Relaxed structures from a DFT study of a free-standing (0001) film of 4 cation layers cut from hexagonal (P-3m1) La2O3; indexed on a 3.9 × 3.9 × 6.1 Å cell, 2×2 cell, with 1 NH3 taken up on each face per 53 Å² cell

They can include metastable forms, forms that only their symmetry keeps from distorting, and reference structures, such as a clean host or a free molecule. Many lattices were held, and may come from another functional. Learned potentials proposed many of the starting structures, and made any amorphous part.

A film (6 H, 16 La, 2 N and 24 O atoms), relaxed in r2SCAN+rVV10:
48
Lattice="7.8549 0 0 3.9274 6.8025 0 0 0 29.4" pbc="T T F"
H 10.637 5.215 7.018
H 8.987 5.212 7.063
H 9.81 6.643 7.059
N 9.821 5.685 7.39
O 1.985 1.143 9.445
O 7.849 4.528 9.549
O 5.911 1.17 9.555
O 3.973 4.528 9.554
La 9.84 5.673 10.099
La 3.929 2.264 10.171
La 7.896 2.264 10.169
La 5.912 5.698 10.169
O 0.078 0.039 11.643
O 3.892 0.036 11.643
O 1.982 3.349 11.64
O 5.912 3.411 11.712
La 5.912 1.156 13.133
La 3.961 4.537 13.135
La 7.866 4.538 13.134
La 1.983 1.14 13.169
O 3.949 2.277 13.814
O 7.875 2.277 13.815
O 5.913 5.674 13.818
O 9.841 5.677 13.755
O 1.984 1.14 15.629
O 5.911 1.144 15.564
O 3.951 4.542 15.572
O 7.875 4.543 15.57
La 3.96 2.28 16.249
La 7.864 2.281 16.249
La 9.841 5.679 16.215
La 5.914 5.663 16.251
O 5.916 3.403 17.672
O 9.838 3.469 17.744
O 7.933 6.783 17.741
O 11.744 6.784 17.741
La 5.913 1.121 19.216
La 3.927 4.554 19.212
La 7.895 4.553 19.213
La 1.986 1.143 19.283
O 3.974 2.292 19.832
O 7.852 2.291 19.838
O 5.912 5.648 19.82
O 9.84 5.675 19.938
N 1.974 1.173 21.991
H 1.142 1.666 22.293
H 2.793 1.666 22.327
H 1.966 0.239 22.382
